Simulation summary

ωB97M(2)//PBE0-D3(BJ) predicts that the gas-phase reaction SiMe(NH2)3 → SiMe(NH2)2 + NH2 (remark: not checked against measurements) has a bond dissociation enthalpy at 298 K of 473.9 kJ/mol. GGA-PBEsol predicts that amorphous ZrN (melt-quenched) (remark: a learned potential made the glass) has a shortest distance from N to the nearest N of 2.52 Å, a shortest distance from N to the nearest Zr of 1.99 Å and a shortest distance from Zr to the nearest Zr of 2.75 Å.